1. HfCo₂Si₂ (space group I4/mmm, tetragonal), +1.2% shear strain between [100] and [001]: r²SCAN mean distance to the closest neighbouring atom 2.340 angstrom, min. Hf–1NN distance 2.850 angstrom, longest center-to-vertex distance in the Hf coordination polyhedron 3.041 angstrom
2. V₂NbB₆ (space group P6/mmm, hexagonal): MS2 computed band-gap energy 0.0 eV